{"formula": "aqueous half-reaction [Cu(C7H5O2)(H2O)5]⁺ + e⁻ ⇌ [Cu(C7H5O2)(H2O)2] + 3 H2O", "case": "ligand, in any protonation state: benzoate", "xc": "LC-ωPBE-D3(BJ)/SMD//B3LYP-D4 with no outer waters and a literature proton hydration energy", "remark": "the same calculation in ωB97M-V/SMD missed its lab check; the method's mean absolute error on like measurements is 0.44 V", "standard reduction potential on the SHE scale [V]": 0.66}
{"formula": "aqueous half-reaction [Sn(H2PO4)(OH)3(H2O)2] + 2 H⁺ + 2 e⁻ ⇌ [Sn(HPO4)(H2O)3] + 2 H2O", "case": "ligand, in any protonation state: phosphate", "xc": "PBE0-D3(BJ)/SMD//B3LYP-D4 with 12 explicit outer waters", "remark": "the method's mean absolute error on like measurements is 0.19 V", "standard reduction potential on the SHE scale [V]": 0.30}
{"formula": "the aqueous half-reaction [Mn(HO2)2(H2O2)(OH)(H2O)2] + e⁻ ⇌ [Mn(HO2)3(H2O)3]⁻", "case": "ligand, in any protonation state: peroxide", "xc": "PBE0-D3(BJ)/SMD//B3LYP-D4 with no outer waters and a literature proton hydration energy", "remark": "the same calculation in ωB97M-V/SMD missed its lab check; the method's mean absolute error on like measurements is 0.38 V", "standard reduction potential on the SHE scale [V]": -0.30}
{"formula": "aqueous half-reaction [Cu(C2H4NO2)2(H2O)] + e⁻ ⇌ [Cu(C2H4NO2)2]⁻ + H2O", "case": "ligand, in any protonation state: glycinate", "xc": "ωB97M-V/SMD//B3LYP-D4 with no outer waters and a literature proton hydration energy", "remark": "this method missed its lab check; the method's mean absolute error on like measurements is 0.49 V", "standard reduction potential on the SHE scale [V]": -0.22}
{"formula": "aqueous half-reaction [Fe(NO3)(H2O)5]²⁺ + e⁻ ⇌ [Fe(NO3)(H2O)5]⁺", "case": "ligand, in any protonation state: nitrate", "xc": "r2SCAN-D4/SMD//B3LYP-D4 with 12 explicit outer waters", "remark": "the method's mean absolute error on like measurements is 0.30 V", "standard reduction potential on the SHE scale [V]": 0.24}
{"formula": "aqueous half-reaction [Au(C2O4)(OH)(H2O)] + 2 e⁻ ⇌ [Au(C2O4)(OH)]²⁻ + H2O", "case": "ligand, in any protonation state: oxalate", "xc": "LC-ωPBE-D3(BJ)/SMD//B3LYP-D4 with no outer waters and a literature proton hydration energy", "remark": "the same calculation in ωB97M-V/SMD missed its lab check; the method's mean absolute error on like measurements is 0.44 V", "standard reduction potential on the SHE scale [V]": 0.90}
{"formula": "aqueous half-reaction [VOF2(HF)2(H2O)]⁺ + e⁻ ⇌ [VF4(H2O)2]", "xc": "r2SCAN-D4/SMD//B3LYP-D4 with no outer waters and a literature proton hydration energy", "remark": "the same calculation in ωB97M-V/SMD missed its lab check; the method's mean absolute error on like measurements is 0.26 V", "standard reduction potential on the SHE scale [V]": 2.37}
{"formula": "aqueous half-reaction [Cu(C6H5N3)(H2O)5]²⁺ + e⁻ ⇌ [Cu(C6H5N3)(H2O)2]⁺ + 3 H2O", "case": "ligand, in any protonation state: benzotriazole", "xc": "ωB97M-V/SMD//B3LYP-D4 with 12 explicit outer waters", "remark": "the method's mean absolute error on like measurements is 0.19 V", "standard reduction potential on the SHE scale [V]": 0.30}
{"formula": "aqueous half-reaction [Cu(H2O)6]³⁺ + e⁻ ⇌ [Cu(H2O)6]²⁺", "xc": "ωB97M-V/SMD//B3LYP-D4 with 12 explicit outer waters", "remark": "the method's mean absolute error on like measurements is 0.19 V; a species often fell apart among outer waters", "standard reduction potential on the SHE scale [V]": 2.74}
{"formula": "aqueous half-reaction [Ir(NH3)3(H2O)3]⁴⁺ + e⁻ ⇌ [Ir(NH3)3(H2O)3]³⁺", "xc": "ωB97M-V/C-PCM//B3LYP-D4 with no outer waters and a literature proton hydration energy", "remark": "the same calculation in ωB97M-V/SMD missed its lab check", "standard reduction potential on the SHE scale [V]": 3.93}
{"formula": "aqueous half-reaction [CuF3(H2O)]⁻ + e⁻ ⇌ [CuF3]²⁻ + H2O", "xc": "ωB97M-V/C-PCM//B3LYP-D4 with no outer waters and a literature proton hydration energy", "remark": "the same calculation in ωB97M-V/SMD missed its lab check", "standard reduction potential on the SHE scale [V]": -0.50}
{"formula": "the aqueous half-reaction [MoO2F2(H2O)2] + H⁺ + e⁻ ⇌ [MoOF2(OH)(H2O)2]", "xc": "ωB97M-V/C-PCM//B3LYP-D4 with no outer waters", "remark": "the same calculation in ωB97M-V/SMD missed its lab check; a structure keeps a stray imaginary mode", "standard reduction potential on the SHE scale [V]": 0.18}
{"formula": "aqueous half-reaction [Ru(NO3)(H2O)5]²⁺ + e⁻ ⇌ [Ru(NO3)(H2O)5]⁺", "case": "ligand, in any protonation state: nitrate", "xc": "ωB97M-V/SMD//B3LYP-D4 with 12 explicit outer waters", "remark": "the method's mean absolute error on like measurements is 0.19 V", "standard reduction potential on the SHE scale [V]": 0.40}
{"formula": "aqueous half-reaction [VOF2(HF)(H2O)2]⁺ + e⁻ ⇌ [VF3(OH)(H2O)2]", "xc": "ωB97M-V/C-PCM//B3LYP-D4 with no outer waters and a literature proton hydration energy", "remark": "the same calculation in ωB97M-V/SMD missed its lab check", "standard reduction potential on the SHE scale [V]": 2.36}
{"formula": "the aqueous half-reaction [VO2F2]⁻ + H2O + H⁺ + e⁻ ⇌ [VOF2(OH)(H2O)]⁻", "xc": "LC-ωPBE-D3(BJ)/SMD//B3LYP-D4 with no outer waters", "remark": "the same calculation in ωB97M-V/SMD missed its lab check; the method's mean absolute error on like measurements is 0.44 V", "standard reduction potential on the SHE scale [V]": 0.56}
{"formula": "aqueous half-reaction [MoOF3(H2O)2] + H⁺ + e⁻ ⇌ [MoF3(OH)(H2O)2]", "xc": "r2SCAN-D4/SMD//B3LYP-D4 with 12 explicit outer waters", "remark": "the method's mean absolute error on like measurements is 0.30 V", "standard reduction potential on the SHE scale [V]": -0.58}
{"formula": "the aqueous half-reaction [MoOF3(H2O)2] + e⁻ ⇌ [MoF3(OH)2(H2O)]⁻", "xc": "LC-ωPBE-D3(BJ)/SMD//B3LYP-D4 with no outer waters and a literature proton hydration energy", "remark": "the same calculation in ωB97M-V/SMD missed its lab check; the method's mean absolute error on like measurements is 0.44 V", "standard reduction potential on the SHE scale [V]": -0.38}
{"formula": "the aqueous half-reaction [MoO4]²⁻ + 2 H2O + H⁺ + e⁻ ⇌ [MoO(OH)5]²⁻", "xc": "PBE0-D3(BJ)/SMD//B3LYP-D4 with 12 explicit outer waters", "remark": "the method's mean absolute error on like measurements is 0.19 V", "standard reduction potential on the SHE scale [V]": -0.83}
{"formula": "the aqueous half-reaction [VO(OH)3] + H2O + H⁺ + e⁻ ⇌ [VO(OH)2(H2O)2]", "xc": "ωB97M-V/C-PCM//B3LYP-D4 with no outer waters", "remark": "the same calculation in ωB97M-V/SMD missed its lab check", "standard reduction potential on the SHE scale [V]": 0.40}
{"formula": "aqueous half-reaction [Ce(HO2)2(H2O)5]²⁺ + e⁻ ⇌ [Ce(HO2)2(H2O)5]⁺", "case": "ligand, in any protonation state: peroxide", "xc": "PBE0-D3(BJ)/SMD//B3LYP-D4 with no outer waters and a literature proton hydration energy", "remark": "the same calculation in ωB97M-V/SMD missed its lab check; the method's mean absolute error on like measurements is 0.38 V", "standard reduction potential on the SHE scale [V]": 1.00}
{"formula": "aqueous half-reaction [SbOF2(OH)3]²⁻ + 2 H⁺ + 2 e⁻ ⇌ [SbF2(OH)3]²⁻ + H2O", "xc": "ωB97M-V/SMD//B3LYP-D4 with no outer waters", "remark": "this method missed its lab check; the method's mean absolute error on like measurements is 0.49 V", "standard reduction potential on the SHE scale [V]": 0.43}
{"formula": "the aqueous half-reaction [MoOCl(OH)3(H2O)]⁻ + e⁻ ⇌ [MoCl(OH)5]²⁻", "xc": "ωB97M-V/SMD//B3LYP-D4 with 12 explicit outer waters", "remark": "the method's mean absolute error on like measurements is 0.19 V", "standard reduction potential on the SHE scale [V]": -0.61}
{"formula": "aqueous half-reaction [MoCl(OH)3(H2O)2] + e⁻ ⇌ [MoCl(OH)3(H2O)2]⁻", "xc": "ωB97M-V/SMD//B3LYP-D4 with 12 explicit outer waters", "remark": "the method's mean absolute error on like measurements is 0.19 V", "standard reduction potential on the SHE scale [V]": -0.41}
{"formula": "one-electron reduction of [IrCl3(H2O)3]⁺ to [IrCl3(H2O)3] in aqueous solution", "xc": "PBE0-D3(BJ)/SMD//B3LYP-D4 with 12 explicit outer waters", "remark": "the method's mean absolute error on like measurements is 0.19 V", "standard reduction potential on the SHE scale [V]": 1.53}
{"formula": "the aqueous half-reaction [CeF6]²⁻ + e⁻ ⇌ [CeF6]³⁻", "xc": "ωB97M-V/SMD//B3LYP-D4 with no outer waters and a literature proton hydration energy", "remark": "this method missed its lab check; the method's mean absolute error on like measurements is 0.49 V", "standard reduction potential on the SHE scale [V]": -0.29}
{"formula": "aqueous half-reaction [Cu(C10H12N2O8)]²⁻ + H2O + e⁻ ⇌ [Cu(C10H12N2O8)(H2O)]³⁻", "case": "ligand, in any protonation state: ethylenediaminetetraacetate", "xc": "LC-ωPBE-D3(BJ)/SMD//B3LYP-D4 with no outer waters and a literature proton hydration energy", "remark": "the same calculation in ωB97M-V/SMD missed its lab check; the method's mean absolute error on like measurements is 0.44 V", "standard reduction potential on the SHE scale [V]": -0.90}
{"formula": "aqueous half-reaction [MnCl4(H2O)2]⁻ + e⁻ ⇌ [MnCl4]²⁻ + 2 H2O", "xc": "ωB97M-V/C-PCM//B3LYP-D4 with no outer waters and a literature proton hydration energy", "remark": "the same calculation in ωB97M-V/SMD missed its lab check", "standard reduction potential on the SHE scale [V]": 1.66}
{"formula": "aqueous half-reaction [VO(H2O)5]²⁺ + H⁺ + e⁻ ⇌ [V(OH)(H2O)5]²⁺", "xc": "PBE0-D3(BJ)/SMD//B3LYP-D4 with 12 explicit outer waters", "remark": "the method's mean absolute error on like measurements is 0.19 V; a structure keeps a stray imaginary mode", "standard reduction potential on the SHE scale [V]": 0.59}
{"formula": "aqueous half-reaction [MoO3F2(H2O)]²⁻ + H⁺ + e⁻ ⇌ [MoOF2(OH)3]²⁻", "xc": "ωB97M-V/C-PCM//B3LYP-D4 with no outer waters", "remark": "the same calculation in ωB97M-V/SMD missed its lab check", "standard reduction potential on the SHE scale [V]": 0.25}
{"formula": "the aqueous half-reaction [CuO(H2O)4]⁺ + H2O + H⁺ + e⁻ ⇌ [Cu(OH)(H2O)5]⁺", "xc": "ωB97M-V/C-PCM//B3LYP-D4 with no outer waters", "remark": "the same calculation in ωB97M-V/SMD missed its lab check", "standard reduction potential on the SHE scale [V]": 2.45}
{"formula": "aqueous half-reaction [Pt(OH)2(H2O)4]²⁺ + 2 e⁻ ⇌ [Pt(OH)2(H2O)2] + 2 H2O", "xc": "r2SCAN-D4/SMD//B3LYP-D4 with 12 explicit outer waters", "remark": "the method's mean absolute error on like measurements is 0.30 V", "standard reduction potential on the SHE scale [V]": 0.63}
{"formula": "aqueous half-reaction [Ge(OH)4] + 2 H⁺ + 2 e⁻ ⇌ [Ge(OH)2(H2O)] + H2O", "xc": "ωB97M-V/SMD//B3LYP-D4 with 12 explicit outer waters plus a DLPNO-CCSD(T) correction found without them", "remark": "the method's mean absolute error on like measurements is 0.09 V", "standard reduction potential on the SHE scale [V]": -0.29}